[PET-OMAD-S (machine-learned potential)] AlGa2P2As in #44: shear modulus (VRH average) = 41.48 GPa, VRH Young's modulus = 104.9 GPa, ν_VRH = 0.264, empirical-model Hv = 6.263 GPa, polycrystalline P-wave velocity = 5.693 km s⁻¹, polycrystalline transverse sound velocity = 3.224 km s⁻¹
[N12] Al2MgGeN4 in #121: shear modulus (VRH average) = 107.3 GPa, VRH Young's modulus = 270.5 GPa, elastic stiffness coefficient c11 = 277.1 GPa, elastic stiffness coefficient c12 = 134.9 GPa, elastic stiffness coefficient c13 = 156.2 GPa